We ran PBEsol ΔSCF on r²SCAN+rVV10 geometries on a C atom (in C8H12Pt; bonded to H and 2 C, and to Ru of the surface; C-C 1.46 to 1.47 Å, C-surface Ru 2.33 Å) of reacted Pt(MeCp)Me3 (split into C8H12Pt (on Al and Ru), CH3 (on Al and Ru) and H (on Ru)) on bare RuAl(110) (coverage 1.00 per nm²) (remark: not checked against measurements; other products may be lower) and found that its core-level C 1s binding-energy shift (relative to C bonded to H, 2 C and Pt in gaseous Pt(MeCp)Me3, 1.41, 1.43 and 2.33 Å from its heavy neighbours, after adding the adsorbate-free surface's work function) is -1.74 eV.
When Cu$_\text{Si}$ in silicon (Si) is calculated with DD-RSH-CAM (remark: this method missed its lab check), the most positive stable charge is 1 e.
When an In atom (with a share of the trapped electrons; neighbours O at 2.11, 2.18, 2.19, 2.44 and 2.58 Å; nearest metal Ga at 2.72 Å; 1.71 Å from the defect) at an O vacancy (charge 0; the missing O was bonded to 2 In and 1 Ga; nearest metals Ga at 1.6 Å, In at 1.7 Å, In at 2.5 Å, In at 3.5 Å and In at 3.5 Å) in non-crystalline InGaZnO$_4$ formed by cooling at 270 kelvin per picosecond is calculated with DFT (r2SCAN) (remark: such values missed their lab check, which had only other elements; a learned potential made the glass), the QCC C_Q for In-115 is 155 MHz and the electric field gradient asymmetry parameter is 0.37.
We ran ωB97M-V//r²SCAN+rVV10 on SiMeCl3 adsorbed on α-quartz SiO2(0001) with 9.7 geminal silanols per nm² (coverage 0.70 per nm², intact) (remark: the same calculation in r2SCAN+rVV10 missed its lab check) and found that its adsorption energy (negative if bound) is -0.41 eV.